Calculated properties

r2SCAN ΔSCF predicts that a zinc–zinc defect pair (ZnCu–ZnCu) in Cu2 O1 (space group Pn$\bar{3}$m, No. 224) (charge 0, atom: Zn with 2 O at 1.96 Å and 1 Zn at 2.34 Å, part of the defect) (remark: such values missed their lab check, which had only other elements) has an initial-state term of ΔE$_B$(Zn 2p) (reference: Zn on the Cu site, defect charge +1) of -1.56 eV.